Simulation summary

RPBE//rev-vdW-DF2 gives Ru(CO)5* on O-precovered Ru(0001), 10.1 O nm⁻² (surface cell area 1.59 nm²) (remark: the same calculation in rev-vdW-DF2 missed its lab check on clean surfaces; an adsorbed state may be short-lived; a ligand is bound by another atom than usual; it may split as it lands) a ΔE_ads relative to the clean surface (positive = weaker adsorption) of 2.18 eV.